Simulation summary

According to r²SCAN, the (010) facet of GdScSi2 in Amm2 (8.3 Å film) has a DOS within ~0.2 eV of EF of 0.618 states/eV per atom, a spin polarization ratio near the Fermi energy of 13.48 % and a largest local spin magnetic moment μ_spin of 7.266 μ_B.

At the PBEsol level, a neutral Zr monovacancy (4-fold site) in Zr3GeO8 in I-42m (24-atom cell, from the pure elements) shows an energy of formation of 16.79 eV.

At the PET-OMat-S (machine-learned potential) level, a neutral native Cd interstitial in ordered Cd0.5Zn0.5Se in R3m (28-atom cell, from the pure elements) shows an energy of formation of 1.99 eV.

According to PBE, a Se substitutional on I (next to 2 Cd) in CdMgBr2I2 in Pmm2 (1 in 8) has a total spin moment per cell of 1 μ_B and a largest local spin magnetic moment μ_spin of 0.347 μ_B.

At the LDA level, a neutral H monovacancy in NaCl-type LiH (54-atom cell, Li-rich) shows an energy of formation of 0.64 eV.

At the PBEsol level, the (111) facet of Cu3Au-type La3In (5.9 Å film) (remark: doubtful: it includes the strain energy of another functional's geometry) shows a surface energy per unit area of 0.94 J m-2.

At the PBE level, the (010) surface of Fe3Ni2 in Fmmm (5.7 Å film) shows a work function of 4.72 eV.

At the PET-OMat-S (machine-learned potential) level, ordered Hf0.5Zr0.5N in P4/mmm shows a Voigt–Reuss–Hill shear modulus of 131.6 GPa, an E_VRH of 335.3 GPa, a formation energy referenced to the Fm-3m phases of ZrN and HfN of 1.503 meV per atom, a Poisson's ratio from the Hill-averaged bulk and shear moduli of 0.274, a longitudinal wave velocity of the polycrystalline aggregate of 6.374 km/s and a shear sound speed (polycrystalline) of 3.558 km/s.